r2SCAN predicts that Ti2Cu in I4/mmm has a bulk modulus of 134 GPa. r²SCAN+U predicts that the (103) surface of tetragonal MnMg2F6 in P4_2/mnm, tetragonal has a surface energy of 0.78 J/m².